Calculated properties

| Compound | Symmetry | System | Theory | Remark | Result |
|---|---|---|---|---|---|
| Ge | - | substitutional As dopant | r²SCAN with HSE06 band edges | this method missed its lab check | highest stable charge state 1 e; lowest stable defect charge state 0.00 e |
| neutral Ga atom interacting with a neutral Lu atom in vacuum | - | lowest electronic state found, spin-unrestricted | scalar-relativistic r²SCAN | spin-contaminated, so the true ground state's may differ | number of unpaired electrons (n_α − n_β) at r = 0.35 Å 2; number of unpaired electrons (n_α − n_β) at r = 2 Å 2; number of unpaired electrons (n_α − n_β) at r = 2.2 Å 2 |
| neutral Na atom interacting with a neutral I atom in vacuum | - | lowest electronic state found, positive if the I end is positive | scalar-relativistic r²SCAN | - | μ at 0.2 Å separation -2.24 D; μ at 0.25 Å separation 2.17 D; μ at 0.3 Å separation 1.82 D; μ at 0.35 Å separation 0.51 D; μ at 0.4 Å separation -1.80 D; μ at 0.45 Å separation -1.26 D |
| charge-compensated Ta-doped polar orthorhombic HfO2 (Pca2_1) with Ta on 12.5% and vacancies on 3.12% of the cation sites | - | stress-free, one quasi-random Hf27Ta4O64 cell | DFT (LDA) | not checked against measurements | unit-cell edge length a 5.167 angstrom; unit-cell edge b 4.952 angstrom; c lattice parameter 4.987 angstrom |
| amorphous In-Ga-Zn oxide (In:Ga:Zn = 5:1:6) | - | In atom (with a share of the trapped electrons; neighbours O at 2.06, 2.13, 2.25 and 2.27 Å; nearest metal Zn at 3.18 Å; 1.96 Å from the defect) at an O vacancy holding one H (charge -1; as H on metal; the missing O was bonded to 1 In, 1 Ga and 1 Zn; nearest metals In at 1.7 Å, In at 2.0 Å, In at 2.3 Å, Zn at 2.3 Å and Zn at 3.7 Å) | LAK on r²SCAN geometries | such values missed their lab check, which had only other elements; a learned potential made the glass; the structure isn't a minimum in HSE06; metals trap two of the electrons, and in HSE06 such forms are almost never as stable as charge +1 | ¹¹⁵In C_Q 249 MHz; quadrupolar asymmetry parameter η_Q 0.61 |
| native oxide of Co metal (wurtzite CoO(0001) model, 5.7 bridging OH groups per nm²) | - | reaction O-H* + Hf(NMe2)4 → O-Hf(NMe2)3* + HNMe2 (Hf(NMe2)4 = tetrakis(dimethylamido)hafnium) at a full inhibitor layer of acetylacetone (enol) (bound by Hacac + OH* → C5H7O2* + H2O; 2.8 per nm²), 1.40 nm² cell, gas at 10 Pa | transition-state theory on optB88-vdW//r²SCAN+rVV10 | not checked against measurements; from a constrained structure, not a true saddle; the true top may be higher; this method nearly closes the oxide's gap; with estimated vibrations | lg(r_net / s⁻¹) per site, competing pathways excluded, T = 150 °C -12.9; lg(r_net / s⁻¹) per site, competing pathways excluded, T = 250 °C -11.5; lg(r_net / s⁻¹) per site, competing pathways excluded, T = 350 °C -10.5 |
| clean (100) surface of TiN | - | reaction Ru(tmm)(CO)3 → Ru(tmm)(CO)2* + CO* (Ru(tmm)(CO)3 = tricarbonyl(trimethylenemethane)ruthenium) at a full inhibitor layer of trimethoxy(propyl)silane (bound by Si(nPr)(OMe)3 → SiC5H13O2* + CH3O*; 1.7 per nm²), 1.78 nm² cell, gas at 10 Pa | transition-state theory on optB88-vdW//r²SCAN+rVV10 | not checked against measurements; its electronic state is in doubt; no saddle was found; the products lie above the transition state; with estimated vibrations | log10 of the forward turnover frequency in s⁻¹ at 250 °C, neglecting the reverse reaction -0.9 |
| clean Ru(0001) surface | - | band of the in-plane vibration of H bonded to three Ru (the lower in wavenumber of 2 such; one mode per cell) at the reacting site after the step EtSH → SEt* + H* (EtSH dissociates at a bond to H), 1.0 nm² cell | DFT-PBEsol | not checked against measurements; the product may have lower forms | IR intensity per cell from the dynamic dipole normal to the surface 0.0 km/mol |
| ZnO | - | Ag substituting for Zn adjacent to the O vacancy, charge +1, atom: Ag with 3 O at 2.28 Å, part of the defect | HSE06 ΔSCF on r²SCAN geometries | such values missed their lab check, which had only other elements | Ag 3d binding energy minus that of silver substituting for zinc in charge state -1 2.10 eV |
| amorphous Al2O3 with 7.2 OH groups/nm² | - | Si atom (bonded to 2 F, and to O of the surface) of intact adsorbed SiF2, coverage 0.90 per nm² | PBEsol ΔSCF on r²SCAN+rVV10 geometries | its lab check passed, but had no case like this; one small patch, and a learned potential made the glass; the surface is metastable, as it has a lower form; a bond of the surface opens | BE(Si 2p3/2) relative to E_vac of the surface prior to adsorption (single-line experimental calibration) 107.07 eV |
| amorphous SiO2 with 4.1 OH/nm² | - | reaction O-H* + HfCp(NMe2)3 → O-Hf(C5H5)(NMe2)2* + HNMe2 (HfCp(NMe2)3 = (cyclopentadienyl)tris(dimethylamido)hafnium) at a full inhibitor layer of 2,2,6,6-tetramethyl-3,5-heptanedione (enol) (bound by Hthd + OH* → C11H19O2* + H2O; 1.4 per nm²), less one molecule per cell,, 1.45 nm² cell, gas at 10 Pa | transition-state theory on r²SCAN+rVV10 | not checked against measurements; from a constrained structure, not a true saddle; one patch of a glass that a learned potential made; the slab has a lower form; with estimated vibrations | lg(r_net / s⁻¹) per site, competing pathways excluded, T = 150 °C 4.1; lg(r_net / s⁻¹) per site, competing pathways excluded, T = 250 °C 3.5; lg(r_net / s⁻¹) per site, competing pathways excluded, T = 350 °C 2.3 |
| CoSi2 | Fm-3m | free-standing 0.75 nm thick (110) film, 4 atomic layers, with 5 N atoms/nm² adsorbed in an ordered layer on the top face, 300 K, current along [1-10] | PBEsol on rescaled r²SCAN geometries | not checked against measurements | G_ball/W (ΔE_F = -0.2 eV) 5.30 G₀/nm; G_ball/W (ΔE_F = -0.1 eV) 5.74 G₀/nm; G_ball/W (ΔE_F = +0.1 eV) 6.03 G₀/nm; G_ball/W (ΔE_F = +0.2 eV) 5.00 G₀/nm |